Calculated properties

Task: estimate the HSE06 result for the neutral H interstitial (H$_{i}$) in tetragonal La$_{2}$TiIr$_{3}$Si$_{4}$ (No. 115) (simulation box of 30 atoms).
Answer: density of states within about 0.4 eV of the Fermi level 0.488 states/eV per atom

Task: estimate the r²SCAN result for Ga substituting for Al (site 1 of 2) in Cu3Al (P3m1) (25% Ga) (remark: doubtful: the k-mesh, or the interpolation on it, may be too coarse).
Answer: density of states within about 0.4 eV of the Fermi level 0.287 states/eV per atom

Q: What does TM give for a neutral Ga-on-Sb antisite in Y6GaSb2 (P31m) (27-atom cell)?
A: The density of states within about 0.4 eV of the Fermi level is 1.316 states/eV per atom.

Task: estimate the PBEsol result for a Cd-for-Ca substitution (CdCa) in tetragonal Ca$_{2}$RhAgN (No. 123) (substitution level 1/12).
Answer: density of states within about 0.4 eV of the Fermi level 0.381 states/eV per atom

Task: estimate the r²SCAN+D3(BJ) result for a Ti-for-Sc substitution (TiSc) in tetragonal ScPtAu (No. 107) (11.1% Ti doping).
Answer: density of states within about 0.4 eV of the Fermi level 0.430 states/eV per atom

Task: estimate the SG4 result for rhombohedral Mg$_{3}$Y$_{2}$Cu (No. 166).
Answer: density of states within about 0.4 eV of the Fermi level 0.947 states/eV per atom

Task: estimate the PBEsol result for a neutral vacancy on the Au sublattice (VAu) in orthorhombic AuAg$_{4}$Ga (No. 38) (simulation box of 36 atoms).
Answer: density of states within about 0.4 eV of the Fermi level 0.276 states/eV per atom

Task: estimate the PBEsol result for a Si-for-Ge substitution (SiGe) (site 2 of 2) in tetragonal SrGe$_{3}$ (No. 139) (substitution level 1/24).
Answer: density of states within about 0.4 eV of the Fermi level 0.404 states/eV per atom